{"formula": "I-WCu2S4", "sg": "I-42m", "case": "temperature: 300 K", "xc": "r2SCAN+rVV10", "median speed (heat carriers along the best direction) [km/s]": 1.9, "median lifetime (heat carriers along the best direction) [ps]": 20}